DFT results

- rhombohedral Sn₂In₂Te₃ (space group #166): r2SCAN+rVV10 density ρ 6.33 g/cm^3, ΔE vs. competing phases 91 meV/atom, energy of cohesion 3.06 eV atom⁻¹, Fermi-level density of states 0.15 per eV per atom
- tetragonal BaTe₃O₈ (space group #84): HSE06+D3 net spin moment 0.0 μ_B/atom
- orthorhombic GaGd₃O₆ (space group #36): Boltzmann equation in the hybrid HSE06 wave-like tunneling fraction of κL at 300 K from the Boltzmann transport equation with HSE06 8.89 %, mean phonon Γ/ω (HSE06, 300 K) 2.2 %
- hexagonal Li₄O₂F₂ (space group #194): rev-vdW-DF2 density ρ 2.44 g/cm^3, ΔE vs. competing phases 29 meV/atom
- NbS2 (space group R-3m): rev-vdW-DF2 density ρ 4.50 g/cm^3, ΔE vs. competing phases 41 meV/atom, Fermi-level density of states 0.61 per eV per atom [expt.: NbS2 (rhombohedral, R3m): density 4.4 g/cm³ (298 K)]
- cubic Hf3N4 (space group I-43d): HSE net spin moment 0.0 μ_B/atom
- tetragonal Tc₄VTi (space group #123), (213) face: GGA-PBEsol WF 4.2 eV
- SrCuAl3 (space group I4mm): r²SCAN formation energy per atom -0.3 eV atom⁻¹
- monoclinic AlIn₃K₄P₄ (space group #6): r²SCAN bulk modulus B 31 GPa
- cubic InMg₆LiS₈ (space group #225): r²SCAN volume 18 Å³ per atom
- tetragonal Al₂ZnGeN₄ (space group #121): an optimally tuned hybrid (PBE-based) tuned amount of Fock exchange in the short range 24.1 %, spread of the Wannier function used for tuning 1.57 Å²
- orthorhombic AsSe (space group #63): rev-vdW-DF2 density ρ 5.85 g/cm^3, ΔE vs. competing phases 183 meV/atom, Fermi-level density of states 0.45 per eV per atom [expt.: AsSe (monoclinic, P21/c): density 4.811 g/cm³]
- orthorhombic Ga₄In₃ (space group #57): r2SCAN, from the optical spectrum Drude plasma frequency 6.00 eV
- tetragonal Au₃MnMg₂Sb₃ (space group #119): r2SCAN+DMFT at 600 K with a fixed double counting, paramagnetic, with an assumed rate for phonons (remark: sensitive to the assumed scattering) DMFT Seebeck coefficient at 600 K 73 μV K⁻¹
- MgAl2SnAs4 (space group I-4): HSE calculated direct band gap 1.51 eV
- rhombohedral BiBaO₃ (space group #148): r²SCAN density ρ 7.90 g/cm^3, ΔE vs. competing phases -20 meV/atom, energy of cohesion 4.56 eV atom⁻¹ [expt.: BiBaO3 (orthorhombic): density 7.88 g/cm³]